crystal & symmetry & case & method & result \\
\hline
WTiSi2 & Pmc2_1 & - & DFT-LDA & density of states within about 0.2 eV of the Fermi level 0.703 states/eV per atom \\
ordered Ga0.5Al0.5 & R-3m & under biaxial strain of +3% in the (10-10) plane & DFT (PBE) & density of states within about 0.2 eV of the Fermi level 0.408 states/eV per atom; mean in-plane stress, positive in tension 0.110 GPa \\